DFT results

Calculations on MgCd2NiO4 [P3m1] with SevenNet-0 (machine-learned potential) yield a Voigt–Reuss–Hill shear modulus of 20.72 GPa, a Young's modulus E in the Hill approximation of 57.84 GPa, an elastic tensor component C11 of 122.8 GPa, an elastic tensor component C12 of 78.87 GPa, an elastic tensor component C13 of 80.56 GPa and an elastic tensor component C33 of 110.0 GPa.

With DFT-r2SCAN, we obtain for FeSi-type RuSi [P213] a Voigt–Reuss–Hill shear modulus of 113.3 GPa, a Young's modulus E in the Hill approximation of 290.6 GPa, an elastic tensor component C11 of 323.1 GPa, an elastic tensor component C12 of 171.5 GPa and an elastic tensor component C44 of 148.4 GPa.

With SevenNet-0 (machine-learned potential), we obtain for ZrEuS2F2 [#99] a Voigt–Reuss–Hill shear modulus of 46.46 GPa, a Young's modulus E in the Hill approximation of 121.0 GPa, an elastic tensor component C11 of 150.8 GPa, an elastic tensor component C12 of 60.62 GPa, an elastic tensor component C13 of 79.21 GPa and an elastic tensor component C33 of 192.7 GPa.

With DFT-PBE, we obtain for ordered GaP0.5As0.25Sb0.25 [#111] a Voigt–Reuss–Hill shear modulus of 40.75 GPa, a Young's modulus E in the Hill approximation of 100.4 GPa, an elastic tensor component C11 of 102.7 GPa, an elastic tensor component C12 of 42.97 GPa and an elastic tensor component C13 of 42.48 GPa.

Calculations on ordered Na0.75Li0.25Ge [#62] with PET-OMat-S+D3(BJ) (machine-learned potential) yield a Voigt–Reuss–Hill shear modulus of 10.54 GPa, a Young's modulus E in the Hill approximation of 27.67 GPa, a polycrystalline Poisson's ratio ν (Hill average) of 0.313, a longitudinal wave velocity of the polycrystalline aggregate of 3.378 km s⁻¹, a speed of sound (shear waves, polycrystal) of 1.763 km s⁻¹ and a Debye temperature ΘD from the average sound velocity of 208.2 K.

Calculations on SiC7 [#215] with DFT-PBE yield a Voigt–Reuss–Hill shear modulus of 337.9 GPa, a Young's modulus E in the Hill approximation of 757.5 GPa, an elastic tensor component C11 of 711.1 GPa, an elastic tensor component C12 of 144.2 GPa and an elastic tensor component C44 of 379.9 GPa.

Calculations on ordered Ba0.5Ca0.5TiO3 [#121] with rigid-ion Morse (force field) (remark: doubtful) yield a Voigt–Reuss–Hill shear modulus of 95.37 GPa, a Young's modulus E in the Hill approximation of 240.7 GPa, a polycrystalline Poisson's ratio ν (Hill average) of 0.262, a longitudinal wave velocity of the polycrystalline aggregate of 7.656 km s⁻¹, a speed of sound (shear waves, polycrystal) of 4.349 km s⁻¹ and a Debye temperature ΘD from the average sound velocity of 626.0 K.

Calculations on zinc blende gallium(III) arsenide with MACE-MPA-0 (machine-learned potential) yield a Voigt–Reuss–Hill shear modulus of 33.23 GPa, a Young's modulus E in the Hill approximation of 85.10 GPa, an elastic tensor component C11 of 92.04 GPa, an elastic tensor component C12 of 50.93 GPa and an elastic tensor component C44 of 45.85 GPa. When GaAs (F-43m) is measured, the shear modulus is 47 GPa (polycrystal, 298 K), the Young's modulus is 116 GPa, the C11 is 119 GPa (zincblende, 300 K, recommended value), the C12 is 53.8 GPa (cubic, single crystal) and the C44 is 59 GPa (cubic, single crystal, 298 K, adiabatic).

With PET-OMat-S (machine-learned potential), we obtain for Sn2CuAu [#187] a Voigt–Reuss–Hill shear modulus of 24.48 GPa, a Young's modulus E in the Hill approximation of 65.89 GPa, an elastic tensor component C11 of 95.08 GPa, an elastic tensor component C12 of 59.82 GPa, an elastic tensor component C13 of 51.11 GPa and an elastic tensor component C33 of 130.5 GPa.

With PET-OMat-S (machine-learned potential), we obtain for HfV [P-6m2] a Voigt–Reuss–Hill shear modulus of 7.89 GPa, a Young's modulus E in the Hill approximation of 23.11 GPa, an elastic tensor component C11 of 114.3 GPa, an elastic tensor component C12 of 113.2 GPa, an elastic tensor component C13 of 92.12 GPa and an elastic tensor component C33 of 182.5 GPa.

With r²SCAN+rVV10, we obtain for MoSTe [R3m] a Voigt–Reuss–Hill shear modulus of 33.19 GPa, a Young's modulus E in the Hill approximation of 81.86 GPa, an elastic tensor component C11 of 174.6 GPa, an elastic tensor component C12 of 43.48 GPa and an elastic tensor component C13 of 16.45 GPa.

Calculations on Ni2Pt3PdFe2 [#65] with SevenNet-0 (machine-learned potential) yield a Voigt–Reuss–Hill shear modulus of 63.14 GPa, a Young's modulus E in the Hill approximation of 167.4 GPa, a polycrystalline Poisson's ratio ν (Hill average) of 0.326, a longitudinal wave velocity of the polycrystalline aggregate of 4.158 km s⁻¹, a speed of sound (shear waves, polycrystal) of 2.114 km s⁻¹ and a Debye temperature ΘD from the average sound velocity of 296.0 K.

Calculations on RuWO5 [Amm2] with SevenNet-l3i5 (machine-learned potential) yield a Voigt–Reuss–Hill shear modulus of 66.55 GPa, a Young's modulus E in the Hill approximation of 177.4 GPa, a polycrystalline Poisson's ratio ν (Hill average) of 0.333, a longitudinal wave velocity of the polycrystalline aggregate of 6.444 km s⁻¹, a speed of sound (shear waves, polycrystal) of 3.225 km s⁻¹ and a Debye temperature ΘD from the average sound velocity of 452.0 K.

With PET-OMat-S (machine-learned potential), we obtain for MnFe2Co9 [P4/mmm] a Voigt–Reuss–Hill shear modulus of 79.61 GPa, a Young's modulus E in the Hill approximation of 196.1 GPa, an elastic tensor component C11 of 174.2 GPa, an elastic tensor component C12 of 93.15 GPa, an elastic tensor component C13 of 94.75 GPa and an elastic tensor component C33 of 182.2 GPa.

With PET-OMAD-S (machine-learned potential), we obtain for BiAuInAg9 [#156] a Voigt–Reuss–Hill shear modulus of 25.63 GPa, a Young's modulus E in the Hill approximation of 70.74 GPa, an elastic tensor component C11 of 137.5 GPa, an elastic tensor component C12 of 82.06 GPa, an elastic tensor component C13 of 75.09 GPa and an elastic tensor component C33 of 142.5 GPa.

With DFT-PBE, we obtain for InBPSb [#156] a Voigt–Reuss–Hill shear modulus of 45.14 GPa, a Young's modulus E in the Hill approximation of 111.3 GPa, an elastic tensor component C11 of 134.0 GPa, an elastic tensor component C12 of 37.34 GPa and an elastic tensor component C13 of 24.71 GPa.

Calculations on LiBi8InTe14 [P2/m] with GFN1-xTB (tight binding) yield a Voigt–Reuss–Hill shear modulus of 20.25 GPa, a Young's modulus E in the Hill approximation of 55.19 GPa and a polycrystalline Poisson's ratio ν (Hill average) of 0.362.

Calculations on BaGaBO3H2 [P63/m] with SevenNet-l3i5+D3(BJ) (machine-learned potential) yield a Voigt–Reuss–Hill shear modulus of 23.84 GPa, a Young's modulus E in the Hill approximation of 64.47 GPa, an elastic tensor component C11 of 105.0 GPa, an elastic tensor component C12 of 68.99 GPa, an elastic tensor component C13 of 52.95 GPa and an elastic tensor component C33 of 97.30 GPa.

Calculations on Ni3Au2Cd3 [Pmmm] with DFT-PBE yield a Voigt–Reuss–Hill shear modulus of 41.40 GPa and a Young's modulus E in the Hill approximation of 111.2 GPa.

With PET-OMat-S (machine-learned potential), we obtain for Na5Sb5P6H2 [#8] a Voigt–Reuss–Hill shear modulus of 12.12 GPa, a Young's modulus E in the Hill approximation of 30.60 GPa, a polycrystalline Poisson's ratio ν (Hill average) of 0.262, a longitudinal wave velocity of the polycrystalline aggregate of 3.257 km s⁻¹, a speed of sound (shear waves, polycrystal) of 1.849 km s⁻¹ and a Debye temperature ΘD from the average sound velocity of 213.0 K.

With EAM (force field), we obtain for Mo2Fe [#164] (ordered P-3m1 structure with 67% unlike-atom pairs) a Voigt–Reuss–Hill shear modulus of 99.83 GPa, a Young's modulus E in the Hill approximation of 256.9 GPa, an elastic tensor component C11 of 337.2 GPa, an elastic tensor component C12 of 132.9 GPa, an elastic tensor component C13 of 129.2 GPa and an elastic tensor component C33 of 351.9 GPa.

Calculations on wurtzite indium(III) antimonide with PET-MAD-S 1.6+D3(BJ) (machine-learned potential) yield a Voigt–Reuss–Hill shear modulus of 20.31 GPa, a Young's modulus E in the Hill approximation of 52.99 GPa, an elastic tensor component C11 of 74.58 GPa, an elastic tensor component C12 of 34.03 GPa, an elastic tensor component C13 of 25.01 GPa and an elastic tensor component C33 of 88.83 GPa. Experiment gives InSb (zincblende, F-43m) a shear modulus of 24.2 GPa (isotropic polycrystal average) and a Young's modulus of 61.9 GPa (isotropic polycrystal average).

Calculations on Au7Ni [#225] with PET-OMat-S (machine-learned potential) yield a Voigt–Reuss–Hill shear modulus of 14.70 GPa, a Young's modulus E in the Hill approximation of 42.62 GPa, an elastic tensor component C11 of 150.3 GPa, an elastic tensor component C12 of 136.9 GPa, an elastic tensor component C44 of 24.70 GPa and a polycrystalline Poisson's ratio ν (Hill average) of 0.450.

Calculations on GaAl2AsSb2 [Cm] with MACE-MPA-0 (machine-learned potential) yield a Voigt–Reuss–Hill shear modulus of 27.17 GPa, a Young's modulus E in the Hill approximation of 69.88 GPa, a polycrystalline Poisson's ratio ν (Hill average) of 0.286, an empirical Vickers hardness estimate of 4.102 GPa, a longitudinal wave velocity of the polycrystalline aggregate of 4.514 km s⁻¹ and a speed of sound (shear waves, polycrystal) of 2.471 km s⁻¹.